Calculations on one CO2 molecule in amorphous phase of GeSe2 (most favorable site in one cell, center to nearest glass atom 3.47 Å before insertion, shortest contact after insertion 3.31 Å for O–Se) with rev-vdW-DF2 on r2SCAN+rVV10 geometries (remark: not checked against measurements; a learned potential made the glass) yield an energy of solution from the gas phase (negative if energetically favourable) of -0.44 eV.
With RPBE on r2SCAN geometries, we obtain for a scandium atom occupying a hafnium lattice site (Sc_{Hf}) in cubic HfN in No. 225 (remark: not checked against measurements) a heat of solution of scandium (references: bulk Sc and bulk Hf) of -0.93 eV.
Calculations on an yttrium atom occupying a silicon lattice site (Y_{Si}) in orthorhombic Ni2Si in No. 62 with RPBE on r2SCAN geometries (remark: not checked against measurements) yield a heat of solution of yttrium (references: bulk Y and bulk Si) of 1.85 eV.
Calculations on Os on O's site in IrO2 in P42/mnm with optB86b-vdW on r2SCAN geometries (remark: not checked against measurements) yield an Os impurity formation energy, referenced to bulk Os and O2 of 7.27 eV.